tetragonal SrTiO<sub>3</sub> (I4/mcm, #140), Hg<sub>Ti</sub>, N↑ − N↓ equivalent to 1 μB at q = -1 and 0 μB at q = -2 | HISS (remark: one charge is never the lowest (negative U); depends on the cell's size; may include a distortion of the host itself; such values missed their lab check) | relaxation energy (charge -1, from the geometry of charge -2) 1.12 eV | Huang Rhys factor (charge -1, from the geometry of charge -2) 38 | effective phonon energy (charge -1, along the -1/-2 configuration coordinate) 24 meV | relaxation energy (charge -2, from the geometry of charge -1) 1.24 eV | Huang Rhys factor (charge -2, from the geometry of charge -1) 41 | effective phonon energy (charge -2, along the -1/-2 configuration coordinate) 24 meV